Computed values

Calculations on the first intermediate in the aqueous cleavage of the Ta-N bond of TaO(OH)2-NHTaO(OH)2 (a cluster model of the oxidised surface of a nitride of Ta) by H2O2 (keeping its O-O bond) (3 further explicit waters, etchant at 1 mol/L, a path on which the metal first binds the new group; at this point: with the bond whole and a new group other than water on the metal) with ωB97M-V/SMD//B3LYP-D4 yield a bond order (Wiberg) of the Ta–N linkage to the departing fragment of 0.47.
Calculations on non-polar orthorhombic (Pbcn) HfO2 with Al on 6.25% of the cation sites and Mo on 3.12% of the cation sites (stress-free, one quasi-random Hf29Al2MoO64 cell) with PBEsol (remark: not checked against measurements) yield a short lattice constant of the pseudocubic cell of 4.873 angstrom, an intermediate pseudocubic lattice parameter of 5.160 angstrom and a longest pseudocubic lattice parameter of 5.673 angstrom.
Calculations on the etch step (*N)2(*NH)Si(CH3) + HF(g) + H2O(g) → (*N)2(*NH)SiF + CH4(g) + H2O(g) (HF replacing CH3, with H2O as the proton's relay) on β-Si₃N₄(0001) with surface group densities of 6.0 nm⁻² for NH₂ and 6.0 nm⁻² for NH (cell area 1.50 nm²) with HSE06-D3(BJ)//r²SCAN+rVV10 with a ωB97M-V cluster correction (remark: not checked against measurements; a proton is already shared or passed in the adsorbed state) yield an E_coads (both molecules before reaction, negative when bound) of -1.20 eV.
With ωB97M-V/SMD//B3LYP-D4, we obtain for the aqueous cleavage of the Si-Si bond of Si(OH)3-SiH2PH2 (a cluster model of phosphorus-doped silicon) by water (associative pathway in pure water, 3 extra explicit H2O) (remark: this method missed its lab check) a gas-phase electronic contribution to the activation free energy at 25 °C of 35.9 kJ/mol, an implicit solvation contribution to the free energy barrier at 25 °C of 2.0 kJ/mol, a ΔZPE term of the free-energy barrier ΔG‡ at 25 °C of 9.0 kJ/mol, a ΔH‡_thermal (25 °C, excl. ZPE) of -4.1 kJ/mol and an entropic component of the activation free energy (−TΔS, 25 °C) of 51.7 kJ/mol.